{"compound": "gas-phase ion-pair process e⁻ + AlCl2(OCH2CF3) → AlCl2⁺ + OCH2CF3⁻ + e⁻", "method": "B2GP-PLYP-D3(BJ)//ωB97X-D3(BJ)", "remark": "not checked against measurements", "thermodynamic energy threshold E_thr at 0 K [eV]": 10.37}
{"compound": "the gas-phase ion-pair formation e⁻ + AlF3(NHMe2) → AlF3⁻ + HNMe2⁺ + e⁻", "method": "B2GP-PLYP-D3(BJ)//ωB97X-D3(BJ)", "remark": "not checked against measurements", "thermodynamic energy threshold E_thr at 0 K [eV]": 9.20}
{"compound": "gas-phase EI fragmentation pathway H2NCH2CH2NH2 + e⁻ → NH2CH2CH2NH + H⁺ + 2e⁻", "system": "parent molecule: ethylenediamine", "method": "B2GP-PLYP-D3(BJ)//ωB97X-D3(BJ)", "remark": "this method's mean absolute error is over its lab check's limit", "thermodynamic energy threshold E_thr at 0 K [eV]": 17.69}
{"compound": "dipolar dissociation (DD) channel e⁻ + CHClBr2 → H⁻ + [CClBr2]⁺ + e⁻ (gas phase)", "method": "CCSD(T)//ωB97X-D3(BJ)", "remark": "not checked against measurements", "thermodynamic energy threshold E_thr at 0 K [eV]": 11.15}
{"compound": "gas-phase ion-pair formation e⁻ + CF2=CFCH=CH2 → CH2CHCCF2⁺ + F⁻ + e⁻", "system": "parent molecule: 1,1,2-trifluoro-1,3-butadiene", "method": "PBE0-D3(BJ)//ωB97X-D3(BJ)", "remark": "not checked against measurements", "thermodynamic energy threshold E_thr at 0 K [eV]": 10.14}
{"compound": "the gas-phase dissociative ionization e⁻ + Co(CO)2(NO)(NH3) → Co(CO)2(NH3) + NO⁺ + 2 e⁻", "method": "ωB97M-V//ωB97X-D3(BJ)", "remark": "not checked against measurements; far from the other functionals; spin-contaminated", "thermodynamic energy threshold E_thr at 0 K [eV]": 11.12}
{"compound": "gas-phase dissociative electron attachment e⁻ + Al(tBu) → Al⁻ + tBu", "method": "PBE0-D3(BJ)//ωB97X-D3(BJ)", "remark": "not checked against measurements", "thermodynamic energy threshold E_thr at 0 K [eV]": 1.79}
{"compound": "gas-phase dissociative ionization e⁻ + InEtCl → InCl + C2H5⁺ + 2 e⁻", "method": "PBE0-D3(BJ)//ωB97X-D3(BJ)", "remark": "not checked against measurements", "thermodynamic energy threshold E_thr at 0 K [eV]": 8.63}